Calculated properties

Task: estimate the HSE06-D3(BJ)//r2SCAN+rVV10 with a ωB97M-V cluster correction result for the reaction Zn-O-H* + SiH(NMe2)3 → Zn-O-SiH(NMe2)2* + HNMe2 (next cycle's ligand exchange; following O-H* + ZnMe2 → O-ZnMe* + CH4 and then O-ZnMe* + H2O → O-Zn(OH)* + CH4; the grafted Zn is bonded to one O and one OH of the surface) on OH-terminated α-cristobalite SiO₂(101) with 4.9 OH nm⁻² as single silanols (computational cell spanning 1.63 nm^2) (remark: r2SCAN+rVV10 missed its lab check on barriers; a higher saddle may lie on the way; other bonds change too; the barrier may be largely the molecule's release from another site; the reference surface relaxed to a lower form).
Answer: activation barrier (from the adsorbed state) 0.27 eV and overall barrier (largest rise from any state to a later one, desorption included) 0.29 eV

Task: estimate the HSE06-D3(BJ)//r2SCAN+rVV10 result for the etch step CH3Cl(g) → CH3 (on 1 Sb) + Cl (on 1 Ga) (CH3Cl breaking its C-Cl bond) on uncovered GaSb (110) crystal face (lateral cell size: 1.58 nm²) (remark: not checked against measurements).
Answer: activation barrier (from the adsorbed state) 0.62 eV, transition-state energy (relative to the separated reactants) 0.07 eV, reverse barrier 1.57 eV and overall barrier (largest rise from any state to a later one) 0.62 eV

Task: estimate the rev-vdW-DF2//r2SCAN+rVV10 result for the reaction N-H* + BEt3 → N-BEt2* + C2H6 (first ligand exchange) on (0001)-oriented beta-Si₃N₄ with surface concentrations of 6.0 NH₂/nm2 and 6.0 NH/nm2 (computational cell spanning 1.50 nm^2) (remark: r2SCAN+rVV10 missed its lab check on barriers).
Answer: activation barrier (from the adsorbed state) 1.50 eV, transition-state energy (relative to the separated reactants) 0.60 eV, reverse barrier (from the adsorbed products) 2.27 eV and overall barrier (largest rise from any state to a later one, desorption included) 1.50 eV

Q: What does HSE06-D3(BJ)//r2SCAN+rVV10 with a CCSD(T) cluster correction give for the reaction Ga(CH3)2* + H* → GaCH3* + CH4(g) (elimination from an adsorbed fragment; the group's CH3 leaves with the other site's H) at the two atoms of one dimer (Ge-Ga(CH3)2 and Ge-H) on otherwise H-terminated Si(001)-(2×1) (computational cell spanning 2.36 nm^2) (remark: not checked against measurements)?
A: The activation barrier is 2.01 eV and the reverse barrier (from the adsorbed products) is 1.45 eV.

Task: estimate the RPBE//r2SCAN+rVV10 result for the etch step HF(g) → F (on 1 In) + H (on 1 O) (HF splitting its H-F bond, starting over In and O) on fluorinated (111) surface of cubic bixbyite In₂O₃, 10.1 F atoms/nm² (in-plane supercell area: 1.78 nm2) (remark: not checked against measurements; a higher saddle may lie on the way; the surface has many forms, and lower ones may exist).
Answer: activation barrier (from the adsorbed state) 0.67 eV, transition-state energy (relative to the separated reactants) 0.09 eV and reverse barrier 0.04 eV

Task: estimate the rev-vdW-DF2//r2SCAN+rVV10 result for the reaction BH3(g) + Cl* → BH2* + HCl(g) (exchange with a surface group; the two bonds swap partners) at a surface Ge atom on Cl-covered Ge(111) (1.25 nm² simulation cell) (remark: not checked against measurements).
Answer: activation barrier (from the adsorbed state) 1.70 eV, transition-state energy (relative to the separated reactants) 1.48 eV, reverse barrier (from the adsorbed products) 1.45 eV and overall barrier (largest rise from any state to a later one, desorption included) 1.70 eV

Task: estimate the RPBE//r2SCAN+rVV10 result for the etch step (*Si)2(*SiCl)SiCl + CF3(g) → (*Si)(*SiCl)SiCl(CF3) + *Si• (CF3• breaking the Si-Si back bond) on Si(100)-(2×1):Cl with one Cl per dimer atom (lateral cell size: 1.18 nm²) (remark: r2SCAN+rVV10 missed its lab check on barriers; a higher saddle may lie on the way; a lower path may exist; semilocal DFT tends to lower or remove radicals' barriers).
Answer: activation barrier (from the adsorbed state) 1.77 eV, transition-state energy (relative to the separated reactants) 1.84 eV, reverse barrier 0.90 eV and overall barrier (largest rise from any state to a later one) 1.84 eV

Task: estimate the r2SCAN+rVV10 result for the reaction SiH3* → SiH2* + H* (further dissociation; following SiH3(NiPr2) → SiH3* + NiPr2*; the grafted Si is bonded to one O of the surface) on bare (101̄0) surface of wurtzite ZnO (1.34 nm² simulation cell) (remark: not checked against measurements).
Answer: activation barrier 0.30 eV and reverse barrier 0.67 eV

Q: What does RPBE//r2SCAN+rVV10 give for the reaction O-H* + HfCl4 → O-HfCl3* + HCl (first ligand exchange) on hydroxylated (1̄11) surface of monoclinic HfO₂, bearing 2.3 terminal and 2.3 bridging OH groups per square nanometre (1.31 nm² simulation cell) (remark: r2SCAN+rVV10 missed its lab check on barriers; other bonds change too)?
A: The activation barrier (largest rise from a minimum to a saddle) is 0.94 eV.

Task: estimate the r2SCAN+rVV10 result for the etch step (*C)CH3 + H(g) → *C• + CH4(g) (H• breaking the last C-C back bond; once the site has reacted with 2 H2) on diamond(100)-(2×1), with one H on each dimer atom (1.01 nm² cell) (remark: this method missed its lab check on barriers; semilocal DFT tends to lower or remove radicals' barriers).
Answer: activation barrier (from the adsorbed state) 0.43 eV, transition-state energy (relative to the separated reactants) 0.33 eV, reverse barrier (from the adsorbed products) 4.48 eV and overall barrier (largest rise from any state to a later one, desorption included) 0.43 eV

Task: estimate the r2SCAN+rVV10 result for the etch step F2(g) → 2 F (each on 1 Ga) (F2 breaking its F-F bond) on bare GaN(10-10) (0.99 nm² cell) (remark: not checked against measurements; a spin crossing wasn't calculated; no saddle was found).
Answer: activation barrier (from the start of the path) 0.00 eV

Q: What does RPBE//r2SCAN+rVV10 give for the ligand transfer F* + TiCl4 → Cl* + TiFCl3, which hands Cl to a top Al atom (originally bonded to 3 O and 3 F; already with 1 Cl in place of as many F) on fluorinated α-phase Al₂O₃(0001) with 15.3 F per square nanometre (in-plane supercell area: 1.37 nm2) (remark: r2SCAN+rVV10 missed its lab check on barriers; a higher saddle may lie on the way; a surface atom is also pulled from its site)?
A: The activation barrier (from the adsorbed state) is 1.09 eV, the transition-state energy (relative to the separated reactants) is 1.31 eV and the reverse barrier (from the adsorbed products) is -0.27 eV.

Q: What does RPBE//r2SCAN+rVV10 give for the ligand transfer F* + BF2Cl → Cl* + BF3, which hands Cl to a top Li atom (originally bonded to 5 F) on LiF(100) (1.18 nm² cell) (remark: r2SCAN+rVV10 missed its lab check on barriers; a lower path may exist; the saddle may be that of another motion)?
A: The activation barrier (from the adsorbed state) is 1.41 eV, the transition-state energy (relative to the separated reactants) is 1.29 eV and the reverse barrier (from the adsorbed products) is 0.40 eV.

Task: estimate the PBE0-D3(BJ) on r2SCAN+rVV10 geometries result for the reaction Si-H + HCl → Si-Cl + H2 of one molecule with one Si-H bond in Si₅₂N₅₆H₁₆ supercell representing Si-rich amorphous SiN:H with 13 at% H (for the bond with the lowest-lying transition state identified) (remark: barely checked against measurements; the glass is a bond-switching model; probably about 0.2 eV too low, to judge by coupled cluster on molecules; the molecule may have easier ways to react).
Answer: activation barrier (from the molecule's lowest state beside the bond) 0.59 eV

Task: estimate the rev-vdW-DF2 on r2SCAN+rVV10 geometries result for the reaction Si-H + NH3 → Si-NH2 + H2 of one molecule with one Si-H bond in hydrogenated amorphous silicon, with 10% H (modelled as H12Si108) (at one 1.5 Å bond picked for a low transition state, with the attacked Si bonded to H at 1.50, Si at 2.35, Si at 2.36 and Si at 2.38 Å, and the leaving H to 1 Si) (remark: barely checked against measurements; a learned potential made the glass; other bonds change too; probably about 0.2 eV too low, to judge by coupled cluster on molecules; the highest of 2 saddles; includes the molecule's move from another atom, where it may react more easily).
Answer: activation barrier (from the molecule's lowest state beside the bond) 1.88 eV

Q: What does r2SCAN+rVV10 give for the reaction La-O + H2 → La-H + H-O of one molecule with one La-O bond in amorphous La2O3 (at one 2.41 Å bond picked as typical, with the attacked La bonded to 7 O, and the leaving O to 3 La at angles of 104° and 122° to the bond) (remark: barely checked against measurements; a learned potential made the glass; other bonds change too; probably about 0.2 eV too low, to judge by coupled cluster on molecules; the search is unsure in glasses with a metal; the attacked bond doesn't fully break; the product is barely a minimum)?
A: The activation barrier (from the molecule's lowest state beside the bond) is 0.45 eV.